1. Sc₅Co₂PtIn₂ (P4/mbm, tetragonal): r²SCAN saturation magnetic polarisation Js 0.041 T, DOS spin polarization at EF -25 %
2. Li2EuHfF8 (I-4): r²SCAN saturation magnetic polarisation Js 0.56 T
3. Na₂LiCrBr₆ (R3, rhombohedral): r2SCAN+U+rVV10 saturation magnetic polarisation Js 0.13 T
4. BaMg₂NiIn (P4/mmm, tetragonal): r²SCAN saturation magnetic polarisation Js 0.081 T, DOS spin polarization at EF 18 %
5. Ca₃NpPu₂N₆ (C2/m, monoclinic): r²SCAN saturation magnetic polarisation Js 0.71 T, DOS spin polarization at EF 100 %
6. Ni₉Ga₂Sn (P4/mmm, tetragonal): r²SCAN saturation magnetic polarisation Js 0.18 T, DOS spin polarization at EF -65 %
7. SnVF4 (Cmmm): r2SCAN+U saturation magnetic polarisation Js 0.37 T
8. Ca₂Ni₂In (Cmmm, orthorhombic): r²SCAN saturation magnetic polarisation Js 0.020 T, DOS spin polarization at EF -6 %
9. Hf4Co3Ir (R-3m): r²SCAN saturation magnetic polarisation Js 0.34 T, DOS spin polarization at EF 62 %
10. K₂Np(PO₄)₂ (P-3, trigonal): r2SCAN+U saturation magnetic polarisation Js 0.16 T
11. Fe₂CoPd₅ (Pbam, orthorhombic): r²SCAN saturation magnetic polarisation Js 1.08 T, DOS spin polarization at EF -48 %
12. Cs₃Sc₂ZrTe₆ (C2/m, monoclinic): r2SCAN+rVV10 saturation magnetic polarisation Js 0.011 T, DOS spin polarization at EF 19 %
13. Na₂RaCoV₂O₈ (P-3, trigonal): r2SCAN+U saturation magnetic polarisation Js 0.18 T
14. Na2PbPuCl8 (P2/m): r2SCAN+rVV10 saturation magnetic polarisation Js 0.14 T
15. Ni₃RhCu₂ (C2/c, monoclinic): r²SCAN saturation magnetic polarisation Js 0.40 T, DOS spin polarization at EF -62 %
16. CeCoGe (P4/nmm, tetragonal): r²SCAN saturation magnetic polarisation Js 0.039 T, DOS spin polarization at EF -43 %